{"compound": "α-cristobalite SiO2(101) slab terminated by 4.9 single Si–OH groups per nm² of surface", "system": "etch step (*O)3SiF + HF(g) → (*O)2SiF2 + *OH (HF breaking the Si-O back bond; biaxially strained by -4%), 1.50 nm² cell", "method": "rev-vdW-DF2//r²SCAN+rVV10", "remark": "r2SCAN+rVV10 missed its lab check on barriers", "E_a (from the adsorbed state) [eV]": 1.58, "E(TS) − E(separated reactants) [eV]": 0.93, "ΔE‡_rev [eV]": 0.69}